Relaxed structures from a DFT study of randomly placed S atoms on Al sites in Al3Sc (Pm-3m); 2.9 per 100 lattice sites, or 4% of the Al sites

They can include metastable forms, forms that only their symmetry keeps from distorting, and reference structures, such as a clean host or a free molecule. Many lattices were held, and may come from another functional. Learned potentials proposed many of the starting structures, and made any amorphous part.

A periodic cell (150 Al, 6 S and 52 Sc atoms), relaxed in PBEsol with the lattice free:
208
Lattice="-0.002 8.0979 -12.3482 0.0078 12.1401 8.2275 16.2661 0.006 0.0067" pbc="T T T"
Sc 0.012 8.084 -12.293
Sc 4.063 8.087 -12.315
Sc 8.125 8.107 -12.317
Sc 12.195 8.115 -12.295
Al 2.038 8.058 -10.268
Al 6.096 8.101 -10.276
Al 10.163 8.108 -10.269
Al 14.239 8.078 -10.264
Al 0.001 10.133 -10.288
Al 4.058 10.135 -10.294
Al 8.134 10.142 -10.291
Al 12.205 10.149 -10.28
Al 6.097 10.134 -8.25
Al 10.171 10.135 -8.251
Sc 4.06 12.167 -8.281
Sc 8.138 12.169 -8.261
Sc 16.258 12.177 -8.269
Al 2.034 6.039 -8.184
Al 14.243 6.026 -8.213
Al 6.109 6.058 -8.221
Al 10.167 6.053 -8.216
Sc 0.004 8.073 -8.24
Sc 4.064 8.093 -8.231
Sc 8.131 8.095 -8.234
Sc 12.21 8.09 -8.228
Al 2.025 10.138 -8.243
Al 14.241 10.137 -8.238
Sc 12.21 12.176 -8.246
Al 0.018 14.195 -6.253
Al 4.074 14.181 -6.259
Al -0.001 6.032 -6.191
Al 12.208 6.04 -6.18
Al 4.066 6.059 -6.169
Al 8.137 6.053 -6.174
Al 2.029 8.11 -6.198
Al 6.096 8.097 -6.195
Al 10.164 8.089 -6.204
Al 14.247 8.101 -6.194
Al 8.13 10.13 -6.214
Al 12.208 10.127 -6.213
Al 0.012 10.159 -6.197
Al 4.06 10.15 -6.211
Al 2.026 12.181 -6.244
Al 6.096 12.156 -6.213
Al 10.163 12.158 -6.218
Al 14.259 12.168 -6.193
Al 8.135 14.184 -6.192
Al 12.188 14.199 -6.204
Al 2.023 16.16 -6.193
Al 6.097 16.202 -6.166
Al 10.175 16.201 -6.154
Al 14.261 16.177 -6.014
Al 2.029 6.064 -4.152
Sc 0.011 8.118 -4.152
Sc 4.066 8.108 -4.159
Sc 8.126 8.09 -4.153
Sc 12.192 8.071 -4.181
Al 6.091 10.146 -4.193
Al 10.141 10.119 -4.2
Al 2.05 10.198 -4.188
Al 14.25 10.156 -4.206
Sc 8.133 12.155 -4.159
Sc 12.187 12.162 -4.17
Sc 4.037 12.256 -4.163
Sc 4.066 4.041 -4.105
Sc 8.135 4.037 -4.103
Sc 12.209 4.038 -4.098
Sc 16.261 4.029 -4.107
Al 10.164 6.046 -4.142
Al 6.097 6.069 -4.109
Al 14.244 6.056 -4.144
Sc 0.107 12.376 -4.062
Al 6.109 14.169 -4.116
Al 10.154 14.179 -4.136
Al 14.136 14.166 -4.142
Sc 4.035 16.083 -4.103
Sc 8.13 16.188 -4.101
Sc 12.181 16.184 -4.081
Al 2.061 18.145 -4.057
Al 6.092 18.196 -4.086
Al 10.154 18.22 -4.059
Al 14.26 18.182 -4.055
Sc 0.121 15.97 -3.988
S 2.19 14.172 -3.543
Al 12.172 10.107 -2.316
Al 0.012 10.205 -2.29
Al 2.04 8.117 -2.186
Al 10.167 8.071 -2.183
Al 14.223 8.12 -2.173
Al 8.083 10.12 -2.192
Al 4.137 10.152 -2.202
Al 10.166 12.154 -2.178
Al 2.026 4.075 -2.055
Al 4.067 6.11 -2.06
Al 8.124 6.097 -2.054
Al 12.211 6.111 -2.053
Al 16.263 6.123 -2.058
Al 6.098 8.103 -2.069
Al 6.124 12.142 -2.06
Al 14.173 12.125 -2.126
S 15.737 14.202 -2.072
Al 0.01 2.016 -2.033
Al 4.053 2.03 -2.031
Al 8.138 2.036 -2.027
Al 12.201 2.032 -2.022
Al 6.097 4.071 -2.045
Al 10.173 4.076 -2.044
Al 14.238 4.068 -2.043
Al 2.107 12.163 -2.043
Al 8.131 14.138 -2.041
Al 12.188 14.122 -2.038
Al 6.12 16.17 -2.039
Al 10.163 16.155 -2.031
Al 14.149 16.177 -2.044
Al 0.013 18.135 -2.037
Al 4.091 18.177 -2.036
Al 8.138 18.204 -2.035
Al 12.19 18.211 -2.03
Al 4.181 14.135 -1.918
Al 2.128 16.16 -1.922
S 2.131 10.119 -0.576
S 10.198 10.128 -0.548
S 14.023 10.058 -0.518
Sc 0.023 8.311 -0.064
Al 2.032 2.037 0.016
Al 6.095 2.045 0.013
Al 10.168 2.054 0.023
Sc 4.055 4.085 -0.005
Sc 8.141 4.087 0.007
Sc 12.209 4.099 0.007
Sc 16.263 4.096 -0.001
Al 6.101 6.135 -0.011
Al 10.184 6.14 0.008
Al 2.011 6.159 -0.014
Al 14.238 6.19 -0.005
Sc 3.996 8.219 -0.02
Sc 8.236 8.21 -0.013
Sc 12.154 8.252 -0.022
Al 6.134 10.117 0.01
Sc 0.044 12.029 -0.042
Sc 4.049 12.031 0.032
Sc 8.249 12.025 0.005
Sc 12.167 11.964 -0.013
Al 6.158 14.104 0.047
Al 10.191 14.097 0.021
Sc 12.209 16.137 0.018
Sc 16.263 16.053 -0.049
Sc 4.108 16.156 0.046
Sc 8.156 16.156 0.023
Al 14.237 2.061 0.051
Al 14.142 14.035 0.074
Al 2.086 14.086 0.052
Al 2.021 4.098 2.031
Al 6.097 4.082 2.041
Al 4.054 6.122 2.027
Al 8.148 6.123 2.046
Al 16.255 6.16 2.035
Al 14.234 8.167 2.013
Al 10.18 4.092 2.053
Al 14.236 4.114 2.05
Al 12.212 6.145 2.059
Al 2.002 8.131 2.088
Al 6.109 8.109 2.053
Al 10.197 8.128 2.125
Al 0.069 10.143 2.091
Al 4.067 10.121 2.144
Al 8.163 10.121 2.143
Al 12.148 10.121 2.144
Al 2.023 12.122 2.134
Al 6.126 12.128 2.088
Al 10.206 12.122 2.148
Al 14.235 12.061 2.057
Al 4.071 14.121 2.087
Al 8.16 14.123 2.083
Al 12.207 14.091 2.104
Al 16.266 14.092 2.069
Al 2.031 16.139 2.066
Al 10.184 16.142 2.077
Al 14.248 16.134 2.06
Al 6.12 16.165 2.08
Al 2.002 6.122 4.044
Al 6.098 6.094 4.098
Al 10.192 6.119 4.1
Al 14.243 6.121 4.095
Sc 4.066 8.11 4.125
Sc 16.158 8.219 4.149
Al 6.105 10.119 4.137
Al 2.02 14.131 4.132
Al 10.199 14.136 4.142
Al 14.241 14.13 4.119
Al 6.11 14.155 4.142
Sc 8.143 8.11 4.152
Sc 12.313 8.203 4.179
Al 2.003 10.113 4.192
Al 10.204 10.124 4.194
Sc 12.312 12.043 4.219
Sc 16.177 12.049 4.203
Sc 4.068 12.133 4.176
Sc 8.144 12.137 4.179
S 14.242 10.114 4.562
Al 4.054 10.097 6.223
Al 8.148 10.121 6.22
Al 2.029 12.125 6.221
Al 6.099 12.14 6.211
Al 10.185 12.154 6.224
Al 12.173 10.123 6.339
Al 14.251 12.174 6.341
Al 0.06 10.07 6.36

A periodic cell (150 Al, 6 S and 52 Sc atoms), relaxed in PBEsol with the lattice free:
208
Lattice="-12.1931 -8.2344 -4.0561 -8.1233 4.1119 12.1628 -4.0579 12.3392 -8.1072" pbc="T T T"
Al -14.232 4.119 -10.153
Al -12.194 6.072 -10.167
Al -14.23 2.143 -8.163
Sc -12.083 8.196 -8.217
Sc -8.233 8.229 -8.205
Sc -12.195 4.078 -8.123
Al -14.21 6.145 -8.121
Al -10.159 6.096 -8.123
Al -6.127 10.271 -8.089
Sc -4.091 12.329 -8.096
Sc -16.342 4.1 -8.044
Al -12.173 -2.136 -6.091
Al -10.173 -0.025 -6.104
S -14.232 0.47 -6.088
Al -16.243 2.043 -6.083
Al -12.165 2.14 -6.095
S -18.32 3.602 -6.056
Al -14.241 4.122 -6.09
Al -10.153 4.124 -6.091
Al -16.204 6.205 -6.101
Al -12.201 6.155 -6.106
Al -8.117 6.169 -6.097
Al -14.189 8.176 -6.114
Al -10.158 8.224 -6.11
Al -6.103 8.208 -6.099
Al -8.139 10.277 -6.075
Al -4.078 10.271 -6.067
Al -6.106 12.33 -6.05
Sc -12.273 -0.012 -4.152
Sc -12.181 -4.15 -4.052
Al -14.21 -2.14 -4.06
Al -10.159 -2.074 -4.062
Sc -16.163 -0.034 -4.131
Sc -8.147 0.012 -4.067
Al -6.11 2.062 -4.056
Sc -16.304 4.107 -4.112
Sc -12.193 4.11 -4.059
Sc -8.133 4.112 -4.054
Sc -4.068 4.094 -4.06
Al -18.191 6.201 -4.073
Al -14.215 6.157 -4.061
Al -10.159 6.161 -4.062
Al -6.084 6.161 -4.051
Sc -16.229 8.216 -4.056
Sc -12.174 8.207 -4.062
Sc -8.124 8.206 -4.062
Al -14.207 10.218 -4.062
Al -6.087 10.163 -4.089
Al -10.153 10.292 -4.066
Al -18.267 1.946 -4.025
Al -10.178 2.049 -4.04
Al -14.222 2.143 -4.002
Sc -3.975 8.203 -3.981
Sc -8.041 12.341 -3.955
Al -14.196 -0.042 -2.052
Al -12.184 -6.19 -2.023
Al -14.216 -4.128 -2.025
Al -10.13 -4.139 -2.038
S -6.123 -3.601 -2.007
Al -16.244 -2.078 -2.033
Al -12.172 -2.068 -2.04
Al -8.164 -1.944 -2.021
Al -18.261 -0.027 -2.03
Al -10.193 0.02 -2.034
Al -6.129 0.025 -2.014
Al -16.231 2.023 -2.028
Al -4.083 2.048 -2.022
Al -12.191 2.05 -2.027
Al -8.14 2.059 -2.019
Al -18.166 4.059 -2.028
Al -14.225 4.125 -2.005
Al -10.178 4.134 -2.025
Al -6.098 4.108 -2.025
Al -2.029 4.071 -2.025
Al -4.065 6.096 -2.025
S -19.87 6.164 -2.002
Al -16.227 6.157 -2.022
Al -12.185 6.168 -2.02
Al -8.117 6.163 -2.026
Al -14.207 8.224 -2.032
Al -10.158 8.208 -2.029
Al -6.068 8.197 -2.025
Al -18.175 8.258 -2.024
Al -8.147 10.187 -2.022
Al -16.233 10.289 -2.021
Al -12.172 10.292 -2.042
Al -10.148 12.342 -2.025
Al -14.204 1.931 -0.053
Sc -20.306 4.172 -0.077
Sc -20.313 8.094 -0.1
Al -14.225 -6.124 0.019
Sc -16.253 -4.113 0.013
Sc -12.176 -4.127 -0.021
Al -14.201 -2.071 0
Al -10.139 -2.135 0.002
Al -6.12 -1.937 0.034
Sc -16.24 -0.031 0.002
Sc -4.083 0.012 0.023
Al -2.035 2.044 0.013
Al -18.267 2.052 -0.009
Al -6.115 2.057 0.001
Al -10.184 2.17 -0.042
Sc -8.137 4.122 0.007
Sc -4.06 4.086 0.01
Al -22.411 6.149 0.026
Al -18.168 6.138 0.024
Al -14.21 6.228 0.001
Al -10.169 6.176 0.002
Al -6.078 6.165 0.003
Sc -16.23 8.219 0.004
Sc -8.115 8.227 0.005
Sc -12.183 8.251 -0.003
Al -18.284 10.197 0.016
Al -14.23 10.3 -0.006
Al -10.145 10.303 0
Sc -12.211 12.344 -0.011
Sc -8.048 12.409 0.01
Al -10.206 14.385 0
Sc -12.107 -0.021 0.064
Sc -8.229 0.017 0.092
Sc -16.155 4.088 0.089
Sc -12.275 4.125 0.076
Al -14.213 -4.084 2.038
Al -16.234 -2.087 2.045
Al -12.188 -2.119 2.02
Al -8.126 -2.126 2.01
Al -18.286 -0.039 2.032
Al -14.189 -0.045 2.03
S -10.16 0.497 2.041
Al -16.28 1.929 2.037
Al -12.202 2.05 2.026
Al -20.296 2.057 2.023
Al -8.106 2.165 2.04
S -14.225 3.603 2.03
Al -22.34 4.089 2.03
Al -18.277 4.088 2.031
Al -10.191 4.145 2.029
Al -6.086 4.133 2.035
Al -20.304 6.136 2.007
Al -16.233 6.206 2.048
Al -12.177 6.239 2.026
Al -8.132 6.182 2.028
Al -18.284 8.164 2.01
Al -10.154 8.244 2.029
Al -14.216 8.269 2.028
Al -16.258 10.234 2.026
Al -12.187 10.303 2.022
Al -8.114 10.313 2.02
Al -14.258 12.341 2.024
Al -10.197 12.331 2.012
Al -12.237 14.389 2.024
Al -16.276 -6.128 2.058
Al -6.112 0.017 2.066
Al -4.085 2.053 2.059
Sc -12.101 -0.017 3.984
Sc -8.222 0 3.974
Sc -16.173 4.094 3.974
Sc -12.286 4.133 3.976
Al -18.281 6.135 4.032
Al -10.173 6.184 4.044
Al -14.23 10.298 4.048
Sc -16.256 -4.196 4.142
Al -18.284 -2.089 4.058
Al -14.204 -2.074 4.055
Sc -20.313 -0.043 4.051
Sc -16.243 -0.038 4.069
Al -14.213 1.934 4.113
Al -18.283 2.038 4.059
Al -6.104 2.049 4.077
Al -10.18 2.17 4.09
Sc -20.394 4.095 4.125
Sc -8.139 4.131 4.056
Al -14.225 6.234 4.051
Al -6.086 6.163 4.059
Sc -16.247 8.228 4.059
Sc -8.114 8.229 4.052
Sc -12.183 8.256 4.052
Al -10.143 10.298 4.056
Sc -12.205 12.34 4.053
Al -14.235 4.131 6.048
Al -18.362 -4.117 6.08
Al -20.319 -2.081 6.084
Al -16.249 -2.101 6.099
Al -14.208 -0.054 6.104
Al -18.266 -0.016 6.101
Al -10.176 0 6.077
Al -16.277 2.036 6.079
Al -12.194 2.053 6.076
Al -8.129 2.051 6.07
Al -10.188 4.132 6.076
Al -6.095 4.101 6.099
Al -16.27 6.165 6.064
Al -12.193 6.179 6.067
Al -8.139 6.167 6.081
Al -14.222 8.229 6.08
Al -10.15 8.233 6.079
Al -12.19 10.285 6.086
Al -18.272 -2.09 8.103
Al -10.196 2.054 8.09
Al -14.236 2.16 8.057
Sc -12.211 4.124 8.099
Sc -8.152 4.11 8.103
Al -10.167 6.16 8.108
Al -10.142 10.212 8.107
Sc -16.158 -0.022 8.195
Sc -12.297 0.006 8.201
Al -12.176 2.169 10.141
Al -10.172 4.131 10.14

A periodic cell (150 Al, 6 S and 52 Sc atoms), relaxed in PBEsol with the lattice free:
208
Lattice="-4.1027 12.1484 0 -0.0007 -0.0002 -16.3167 -16.4049 -4.0475 -0.0008" pbc="T T T"
Al -14.48 -2.016 -16.276
Al -10.164 -1.989 -16.308
Sc -4.021 -0.014 -16.307
Sc -8.139 0.15 -16.303
Al -10.483 2 -16.304
Al -5.989 2.018 -16.307
Al -2.015 2.04 -16.313
Sc -8.193 3.871 -16.305
Sc -4.061 4.057 -16.312
Al -10.232 6.047 -16.311
Al -6.154 6.029 -16.315
Al -18.449 6.073 -16.314
Al -14.372 6.1 -16.312
Al -2.105 6.088 -16.315
Sc -12.266 8.119 -16.304
Sc -8.187 8.062 -16.306
Sc -4.121 8.094 -16.312
Al -10.205 10.138 -16.308
Al -6.138 10.104 -16.314
Sc -4.1 12.142 -16.315
Al -16.391 2.042 -14.363
S -8.719 1.995 -14.393
Al -14.391 4.06 -14.35
Al -16.418 -1.993 -14.271
Al -12.325 -2.028 -14.306
Al -8.192 -1.977 -14.3
Al -14.383 0.013 -14.345
Al -10.377 -0.018 -14.309
Al -6.065 0.013 -14.286
Al -2.011 0.005 -14.267
Al -12.364 2.017 -14.32
Al -4.022 2.031 -14.27
Al -6.092 4.021 -14.282
Al -18.434 4.063 -14.287
Al -10.377 4.065 -14.282
Al -2.012 4.058 -14.276
Al -8.198 6.003 -14.289
Al -16.408 6.07 -14.319
Al -12.332 6.083 -14.279
Al -4.089 6.068 -14.274
Al -18.451 8.09 -14.295
Al -14.359 8.121 -14.306
Al -10.236 8.084 -14.28
Al -6.139 8.063 -14.273
Al -8.183 10.109 -14.275
Al -4.079 10.112 -14.269
Sc -8.21 0.109 -12.352
Al -14.372 -2.002 -12.273
Al -10.252 -2.003 -12.278
Al -6.077 2.028 -12.255
Sc -8.219 3.943 -12.324
Al -14.369 6.057 -12.277
Sc -16.412 8.102 -12.261
Sc -12.297 8.103 -12.259
Al -10.225 10.141 -12.263
Sc -4.049 -0.001 -12.236
Sc -16.311 0.107 -12.227
Sc -12.399 0.069 -12.244
Al -18.422 2.035 -12.24
Al -10.397 2.043 -12.218
Al -2.003 2.047 -12.228
Sc -16.316 3.964 -12.231
Sc -12.411 3.986 -12.226
Sc -4.056 4.057 -12.225
Al -10.258 6.041 -12.234
Al -6.147 6.04 -12.236
Al -18.432 6.058 -12.241
Sc -20.49 8.098 -12.231
Sc -8.193 8.071 -12.25
Sc -4.087 8.091 -12.23
Al -6.132 10.111 -12.228
S -14.369 2.032 -11.734
Al -12.324 -2.016 -10.311
Al -8.159 -1.995 -10.338
Al -10.259 0.009 -10.319
Al -14.35 8.084 -10.307
Al -16.387 -2.009 -10.198
Al -6.151 0.011 -10.223
Al -2.032 -0.004 -10.198
Al -8.195 2.011 -10.214
Al -4.094 2.023 -10.203
Al -6.152 4.037 -10.214
Al -18.438 4.063 -10.189
Al -10.267 4.052 -10.203
Al -2.026 4.054 -10.192
Al -8.212 6.047 -10.214
Al -16.412 6.087 -10.194
Al -12.29 6.087 -10.197
Al -4.086 6.072 -10.193
Al -18.439 8.102 -10.194
Al -10.257 8.091 -10.209
Al -6.152 8.085 -10.201
Al -8.207 10.115 -10.208
Al -4.078 10.122 -10.195
Al -14.337 -0.013 -10.078
Al -16.433 2.039 -10.074
Al -12.284 2.013 -10.08
Al -14.357 4.095 -10.082
S -10.24 -1.999 -8.662
Sc -8.274 -0.077 -8.17
Sc -4.099 -0.002 -8.167
Al -6.16 2.005 -8.164
Al -2.044 2.021 -8.163
Sc -8.207 4.027 -8.162
Sc -4.103 4.044 -8.163
Al -10.26 6.087 -8.167
Al -6.164 6.061 -8.168
Sc -20.494 8.098 -8.159
Sc -8.214 8.099 -8.164
Sc -4.108 8.098 -8.159
Sc -16.315 8.195 -8.151
Sc -12.375 8.199 -8.171
Al -10.27 10.132 -8.168
Al -6.152 10.118 -8.166
Al -14.328 -2.038 -8.113
Sc -12.211 -0.096 -8.149
Sc -16.398 0.003 -8.134
Al -14.343 2.026 -8.112
Al -10.241 1.996 -8.131
Sc -16.401 4.08 -8.123
Sc -12.303 4.068 -8.143
Al -18.438 6.098 -8.148
Al -14.348 6.133 -8.118
Al -2.061 6.082 -8.129
Al -16.417 -2.016 -6.118
Al -14.337 0.006 -6.102
Al -10.234 -0.01 -6.05
Al -6.149 0.003 -6.109
Al -2.046 -0.005 -6.129
Al -16.398 2.039 -6.093
Al -12.299 2 -6.131
Al -8.188 2.004 -6.099
Al -4.104 2.018 -6.125
Al -10.247 4.048 -6.116
Al -6.16 4.038 -6.114
Al -2.057 4.05 -6.115
Al -18.458 4.07 -6.105
Al -14.356 4.071 -6.097
Al -16.398 6.114 -6.076
Al -12.299 6.111 -6.115
Al -8.199 6.051 -6.115
Al -4.112 6.073 -6.119
Al -18.431 8.093 -6.101
Al -10.257 8.101 -6.12
Al -6.162 8.087 -6.124
Al -8.209 10.117 -6.122
Al -4.09 10.124 -6.125
Al -12.281 -2.029 -6.029
Al -8.178 -1.996 -6.039
Al -14.345 8.12 -6.043
Al -14.458 -2.013 -4.124
Sc -4.059 -0.011 -4.084
Sc -0.011 0.003 -4.084
Al -14.26 2.022 -4.136
Al -10.35 2.006 -4.138
Al -6.077 2.022 -4.069
Al -2.043 2.034 -4.09
Sc -4.098 4.047 -4.09
Sc -12.294 4.059 -4.081
Al -6.168 6.041 -4.075
Al -18.452 6.082 -4.088
Al -14.357 6.104 -4.089
Al -10.233 6.065 -4.083
Al -2.118 6.084 -4.087
Sc -8.198 8.077 -4.075
Sc -4.128 8.098 -4.089
Al -10.224 10.142 -4.071
Al -6.151 10.108 -4.085
Al -10.156 -2.001 -4.046
Sc -12.294 -0.078 -3.999
Sc -16.428 0.078 -4.031
Sc -8.162 0.105 -3.952
Sc -16.41 3.986 -4.006
Sc -8.212 3.954 -4.002
Sc -12.257 8.117 -4.049
Sc -16.398 8.194 -3.952
Al -14.38 0.003 -2.066
S -15.954 2.03 -2.079
Al -12.333 2.004 -2.069
Al -18.523 4.071 -2.051
Al -14.275 4.091 -2.066
Al -2.098 4.057 -2.05
Al -16.429 -1.999 -2.048
S -12.781 -2.02 -2.05
Al -8.121 -1.973 -1.998
Al -10.273 -0.027 -2.007
Al -6.05 -0.003 -2.014
Al -2.03 0.008 -2.04
Al -4.043 2.025 -2.036
Al -10.33 4.045 -2.028
Al -6.113 4.025 -2.023
Al -8.193 6.005 -2.015
Al -16.408 6.086 -2.046
Al -12.287 6.115 -2.038
Al -4.149 6.067 -2.044
Al -18.565 8.067 -2.042
Al -14.269 8.129 -2.022
Al -10.216 8.102 -2.025
Al -6.163 8.06 -2.038
Al -8.176 10.108 -2.032
Al -4.125 10.104 -2.044
S -8.708 1.967 -1.932
Sc -12.337 -0.094 -0.094
Sc -16.421 0.085 -0.095
Sc -16.415 3.991 -0.121
Sc -16.41 8.196 -0.104
Al -14.291 2.024 -0.009
Sc -12.328 4.063 -0.031
